{"formula": "Bi2FeAlO6", "sg": "R3", "xc": "MACE-MPA-0 (machine-learned potential)", "remark": "not the ground state; without LO-TO splitting", "highest-frequency Γ mode without LO–TO splitting [cm-1]": 616}